Simulation summary

With r²SCAN, we obtain for an O atom (bonded to 2 In and 2 Zn; 2.97 Å from the defect) at an O vacancy holding one H (charge +1; as H on metal; the missing O was bonded to 2 In and 1 Ga; nearest metals In at 2.0 Å, Ga at 2.0 Å, In at 2.1 Å, Ga at 3.0 Å and In at 3.5 Å) in InGaZnO₄ (amorphous, low density, 5.24 g/cm³) (remark: not checked against measurements; a learned potential made the glass; without the cell's charged background, about 0.2 eV higher per unit of positive charge; with the core hole its sign may differ) an initial-state O 1s binding-energy shift (relative to its element's mean in the defect-free film) of 0.65 eV and an initial-state O 1s binding-energy shift (relative to the same atom without the defect) of 0.20 eV.